We ran r2SCAN+rVV10 on Rb3MgCl5 (space group I4/mcm, #140) and found that its mean Bader atomic volume of rubidium is 27.5 Å³, its mean Bader atomic volume of magnesium is 5.8 Å³ and its mean Bader atomic volume of chlorine is 36.1 Å³.

We ran DFT-r2SCAN on Sc6C2Se3S (space group C2/m) and found that its mean Bader atomic volume of scandium is 10.4 Å³, its mean Bader atomic volume of carbon is 19.4 Å³, its mean Bader atomic volume of selenium is 27.2 Å³ and its mean Bader atomic volume of sulfur is 23.8 Å³.

When ScMgIn2 (space group Cmcm, #63) is calculated with DFT-r2SCAN, the mean Bader atomic volume of scandium is 13.7 Å³, the mean Bader atomic volume of magnesium is 7.5 Å³ and the mean Bader atomic volume of indium is 33.4 Å³.

When SmAsO4 (space group I41/a, #88) is calculated with DFT-r2SCAN, the mean Bader atomic volume of samarium is 14.6 Å³, the mean Bader atomic volume of arsenic is 6.9 Å³ and the mean Bader atomic volume of oxygen is 13.0 Å³.

When Ca2Rh5ZnB2 (space group P4/mbm, #127) is calculated with DFT-r2SCAN, the mean Bader atomic volume of calcium is 11.1 Å³, the mean Bader atomic volume of rhodium is 17.6 Å³, the mean Bader atomic volume of zinc is 12.8 Å³ and the mean Bader atomic volume of boron is 7.6 Å³.

We ran DFT-r2SCAN on ordered Mg0.75Zn0.25S (space group P-43m, #215) and found that its mean Bader atomic volume of magnesium is 6.3 Å³, its mean Bader atomic volume of zinc is 13.6 Å³ and its mean Bader atomic volume of sulfur is 35.6 Å³.

We ran DFT-r2SCAN on Co2Ni8Zn (space group C2/m, #12) and found that its mean Bader atomic volume of cobalt is 10.4 Å³, its mean Bader atomic volume of nickel is 10.9 Å³ and its mean Bader atomic volume of zinc is 10.5 Å³.

We ran r2SCAN+rVV10 on C13H10F3N3O2 (space group P-1, #2) and found that its mean Bader atomic volume of carbon is 9.3 Å³, its mean Bader atomic volume of hydrogen is 4.7 Å³, its mean Bader atomic volume of oxygen is 17.3 Å³, its mean Bader atomic volume of nitrogen is 13.7 Å³ and its mean Bader atomic volume of fluorine is 15.6 Å³.

When CsCaI2Cl (space group P4/mmm, #123) is calculated with r2SCAN+rVV10, the mean Bader atomic volume of cesium is 42.8 Å³, the mean Bader atomic volume of calcium is 13.6 Å³, the mean Bader atomic volume of iodine is 54.4 Å³ and the mean Bader atomic volume of chlorine is 37.4 Å³.

We ran r2SCAN+rVV10 on ordered SnSe0.25S0.75 (space group Pmn21, #31) and found that its mean Bader atomic volume of tin is 26.0 Å³, its mean Bader atomic volume of selenium is 29.8 Å³ and its mean Bader atomic volume of sulfur is 26.9 Å³.

When Eu2B5O9(OH)·H2O (space group P1, #1) is calculated with DFT-r2SCAN, the mean Bader atomic volume of europium is 18.5 Å³, the mean Bader atomic volume of hydrogen is 2.1 Å³, the mean Bader atomic volume of boron is 1.3 Å³ and the mean Bader atomic volume of oxygen is 14.3 Å³.

We ran r2SCAN+rVV10 on Tl4SnSe3 (space group I4/mcm) and found that its mean Bader atomic volume of thallium is 26.7 Å³, its mean Bader atomic volume of tin is 24.5 Å³ and its mean Bader atomic volume of selenium is 30.3 Å³.

When Hg2SBrCl (space group C2/m, #12) is calculated with r2SCAN+rVV10, the mean Bader atomic volume of mercury is 24.9 Å³, the mean Bader atomic volume of sulfur is 25.7 Å³, the mean Bader atomic volume of bromine is 33.7 Å³ and the mean Bader atomic volume of chlorine is 31.5 Å³.

We ran DFT-r2SCAN on La2Fe5Si4 (space group Fmmm, #69) and found that its mean Bader atomic volume of lanthanum is 21.1 Å³, its mean Bader atomic volume of iron is 14.5 Å³ and its mean Bader atomic volume of silicon is 17.3 Å³.

We ran DFT-r2SCAN on Ru2NbGe (space group I4/mmm, #139) and found that its mean Bader atomic volume of ruthenium is 16.3 Å³, its mean Bader atomic volume of niobium is 12.2 Å³ and its mean Bader atomic volume of germanium is 13.9 Å³.

When SrLa3Rh8 (space group R3m, #160) is calculated with DFT-r2SCAN, the mean Bader atomic volume of strontium is 16.0 Å³, the mean Bader atomic volume of lanthanum is 19.7 Å³ and the mean Bader atomic volume of rhodium is 18.7 Å³.

When CsK2ZrCl8 (space group P2/m, #10) is calculated with r2SCAN+rVV10, the mean Bader atomic volume of cesium is 37.6 Å³, the mean Bader atomic volume of potassium is 20.0 Å³, the mean Bader atomic volume of zirconium is 11.5 Å³ and the mean Bader atomic volume of chlorine is 30.9 Å³.

We ran DFT-r2SCAN on ZnSc6S4 (space group Cmcm, #63) and found that its mean Bader atomic volume of zinc is 33.5 Å³, its mean Bader atomic volume of scandium is 12.6 Å³ and its mean Bader atomic volume of sulfur is 24.5 Å³.

When K2NpGeTe4 (space group P2/m, #10) is calculated with r2SCAN+rVV10, the mean Bader atomic volume of potassium is 22.6 Å³, the mean Bader atomic volume of neptunium is 22.5 Å³, the mean Bader atomic volume of germanium is 20.8 Å³ and the mean Bader atomic volume of tellurium is 46.8 Å³.

When Hf2TiS6 (space group C2/m, #12) is calculated with r2SCAN+rVV10, the mean Bader atomic volume of hafnium is 11.9 Å³, the mean Bader atomic volume of titanium is 8.9 Å³ and the mean Bader atomic volume of sulfur is 26.7 Å³.

When Remeika phase Sm3Rh4Sn13 is calculated with DFT-r2SCAN, the mean Bader atomic volume of samarium is 19.8 Å³, the mean Bader atomic volume of rhodium is 20.8 Å³ and the mean Bader atomic volume of tin is 24.3 Å³.

When C10H15NO2S (space group P21, #4) is calculated with r2SCAN+rVV10, the mean Bader atomic volume of carbon is 8.2 Å³, the mean Bader atomic volume of hydrogen is 6.5 Å³, the mean Bader atomic volume of oxygen is 18.8 Å³, the mean Bader atomic volume of nitrogen is 17.5 Å³ and the mean Bader atomic volume of sulfur is 6.3 Å³.

When Tl3BiS3 (space group P21/m, #11) is calculated with r2SCAN+rVV10, the mean Bader atomic volume of thallium is 33.0 Å³, the mean Bader atomic volume of bismuth is 21.6 Å³ and the mean Bader atomic volume of sulfur is 26.8 Å³.

We ran r2SCAN+rVV10 on C8H13F2N3O3S (space group P21, #4) and found that its mean Bader atomic volume of carbon is 7.4 Å³, its mean Bader atomic volume of hydrogen is 4.1 Å³, its mean Bader atomic volume of oxygen is 15.2 Å³, its mean Bader atomic volume of nitrogen is 13.0 Å³, its mean Bader atomic volume of sulfur is 26.3 Å³ and its mean Bader atomic volume of fluorine is 17.1 Å³.

We ran r2SCAN+U on Co3Cr4(PO4)6 (space group P-1, #2) and found that its mean Bader atomic volume of cobalt is 10.3 Å³, its mean Bader atomic volume of chromium is 7.8 Å³, its mean Bader atomic volume of phosphorus is 2.7 Å³ and its mean Bader atomic volume of oxygen is 13.3 Å³.

We ran DFT-r2SCAN on Rh6In5Ga (space group Cmmm, #65) and found that its mean Bader atomic volume of rhodium is 17.7 Å³, its mean Bader atomic volume of indium is 14.7 Å³ and its mean Bader atomic volume of gallium is 12.2 Å³.

We ran DFT-r2SCAN on InCr2Se4 (space group Fd-3m) and found that its mean Bader atomic volume of indium is 22.7 Å³, its mean Bader atomic volume of chromium is 11.4 Å³ and its mean Bader atomic volume of selenium is 29.4 Å³.

We ran r2SCAN+rVV10 on BiSb7 (space group Pm) and found that its mean Bader atomic volume of bismuth is 31.7 Å³ and its mean Bader atomic volume of antimony is 31.3 Å³.

When BaAg3In4 (space group P4/mmm) is calculated with DFT-r2SCAN, the mean Bader atomic volume of barium is 28.5 Å³, the mean Bader atomic volume of silver is 25.2 Å³ and the mean Bader atomic volume of indium is 25.5 Å³.

When RbY2CuS4 (space group Cmcm, #63) is calculated with DFT-r2SCAN, the mean Bader atomic volume of rubidium is 25.1 Å³, the mean Bader atomic volume of yttrium is 14.6 Å³, the mean Bader atomic volume of copper is 13.5 Å³ and the mean Bader atomic volume of sulfur is 29.8 Å³.

When CuSbF5 (space group C2/c, #15) is calculated with r2SCAN+U+rVV10, the mean Bader atomic volume of copper is 9.3 Å³, the mean Bader atomic volume of antimony is 18.5 Å³ and the mean Bader atomic volume of fluorine is 14.1 Å³.

When Hf2Ru3Al (space group P4/mmm, #123) is calculated with DFT-r2SCAN, the mean Bader atomic volume of hafnium is 12.4 Å³, the mean Bader atomic volume of ruthenium is 20.9 Å³ and the mean Bader atomic volume of aluminum is 6.7 Å³.